Ge₃Si (Pmc2₁), neutral Ge vacancy (VGe) (site 2 of 3), 32-atom host supercell | HSE06 (remark: doubtful: a label or description may not fit the structure that was computed) | theoretical largest eigenvalue gap in the neighborhood of the Fermi level 0.218 eV | theoretical HOMO-LUMO energy gap ΔE_HL 0.000 eV
In₄GaAlAs₆ (Pm) | HSE06 | theoretical largest eigenvalue gap in the neighborhood of the Fermi level 0.705 eV | theoretical HOMO-LUMO energy gap ΔE_HL 0.705 eV
HgZn₄S₄Se (Cm), neutral S vacancy (VS) (site 2 of 4), 30-atom host supercell | HSE03 | theoretical largest eigenvalue gap in the neighborhood of the Fermi level 1.611 eV | theoretical HOMO-LUMO energy gap ΔE_HL 1.611 eV
Rb₂CaZn₂S₄ (C2/m), In atom occupying a Zn lattice site (InZn), on 1 of 8 sublattice sites | PBEsol (remark: doubtful: it relaxed to a cell whose proportions differ from the given one's by over 8%) | theoretical largest eigenvalue gap in the neighborhood of the Fermi level 1.524 eV | theoretical HOMO-LUMO energy gap ΔE_HL 0.000 eV
BeGaAlTe₄ (I4̄) | r²SCAN0 | theoretical largest eigenvalue gap in the neighborhood of the Fermi level 2.616 eV | theoretical HOMO-LUMO energy gap ΔE_HL 2.616 eV
2H-CuAlO₂ (P6₃/mmc), Se atom occupying an Al lattice site (SeAl), on 1 of 8 sublattice sites | HISS | theoretical largest eigenvalue gap in the neighborhood of the Fermi level 1.732 eV | theoretical HOMO-LUMO energy gap ΔE_HL 1.732 eV | total magnetic moment per cell 1 Bohr magnetons | maximum site-projected spin moment 0.374 Bohr magnetons
beta-HfMo2O8 (C2/c), P substituting for O (3-fold site), 1 in 32 | HISS | theoretical largest eigenvalue gap in the neighborhood of the Fermi level 2.450 eV | theoretical HOMO-LUMO energy gap ΔE_HL 2.450 eV | total magnetic moment per cell 1 Bohr magnetons | maximum site-projected spin moment 0.480 Bohr magnetons
Mg₃Zn₃S₄Se₂ (Cm), As atom occupying a Se lattice site (AsSe) (next to 2 Mg and 2 Zn), on 1 of 6 sublattice sites | DD-r²SCANH (remark: doubtful) | theoretical largest eigenvalue gap in the neighborhood of the Fermi level 2.164 eV
CaMnP₂O₇ (P1̄), N atom occupying an O lattice site (NO) (site 7 of 7), on 1 of 28 sublattice sites | HISS (remark: doubtful) | theoretical largest eigenvalue gap in the neighborhood of the Fermi level 3.270 eV
Pb₈Sn₂S₅Se₅ (P1̄), neutral Sn-on-Pb antisite defect (SnPb) (site 4 of 4), 40-atom host supercell | B3LYP | theoretical largest eigenvalue gap in the neighborhood of the Fermi level 0.693 eV | theoretical HOMO-LUMO energy gap ΔE_HL 0.693 eV
Cd3HgSe2Te2 (Amm2), neutral O interstitial, 32-atom cell | r²SCAN+rVV10 | theoretical largest eigenvalue gap in the neighborhood of the Fermi level 0.656 eV | theoretical HOMO-LUMO energy gap ΔE_HL 0.656 eV
Gd₂Si₂O₇ (C2/m), In atom occupying a Si lattice site (InSi), on 1 of 6 sublattice sites | HSE06 (remark: doubtful: the result may owe much to the strain of another method's geometry) | theoretical largest eigenvalue gap in the neighborhood of the Fermi level 5.160 eV | theoretical HOMO-LUMO energy gap ΔE_HL 0.614 eV
Mg₂HgS₃ (Fdd2), In atom occupying a Hg lattice site (InHg), on 1 of 4 sublattice sites | PBEsol | theoretical largest eigenvalue gap in the neighborhood of the Fermi level 1.525 eV | theoretical HOMO-LUMO energy gap ΔE_HL 0.000 eV
HfPt₂O₆ (P3̄1m), neutral O vacancy (VO), 27-atom host supercell | HSE06 | theoretical largest eigenvalue gap in the neighborhood of the Fermi level 2.150 eV | theoretical HOMO-LUMO energy gap ΔE_HL 2.150 eV
Sc₄In₃N₇ (R3) | TASK | theoretical largest eigenvalue gap in the neighborhood of the Fermi level 2.670 eV | theoretical HOMO-LUMO energy gap ΔE_HL 2.670 eV
MgZn5S5Se (R3m) | DSH | theoretical largest eigenvalue gap in the neighborhood of the Fermi level 3.393 eV | theoretical HOMO-LUMO energy gap ΔE_HL 3.393 eV